At the HSE level, N_O point defect close to the interface of amorphous SiO$_2$ on amorphous InGaZnO$_4$ (1.3 Å from interface 1 in a-SiO$_2$, coordinated by 2 Si and 1 Zn) (remark: one site in one model; this method missed its lab check; includes rebonding) shows an E − E$_V$ of amorphous InGaZnO$_4$ for the vertical 0 → -1 transition of 3.23 eV, a structural relaxation energy after vertical charging, q = 0 to q = -1 of 1.32 eV, an E − E$_V$ of amorphous InGaZnO$_4$ for the vertical -1 → 0 transition of 0.67 eV, a structural relaxation energy after vertical charging, q = -1 to q = 0 of 1.24 eV and a configuration-coordinate difference ΔQ between the 0 and -1 charge states of 5.6 amu^½ Å.
According to HSE, W_Ga point defect close to the interface of amorphous Al$_2$O$_3$ on amorphous InGaZnO$_4$ (0.6 Å deep in the a-InGaZnO$_4$ layer measured from interface 2, bonded to 5 O) (remark: one site in one model; one charge is only metastable; the glass itself may hold the carrier; not converged with the cell's size; an unsure charge correction; includes rebonding) has an E − E$_V$ of amorphous InGaZnO$_4$ for the vertical +2 → +3 transition of 1.27 eV, a structural relaxation energy after vertical charging, q = +2 to q = +3 of 1.71 eV and a configuration-coordinate difference ΔQ between the +3 and +2 charge states of 19.4 amu^½ Å.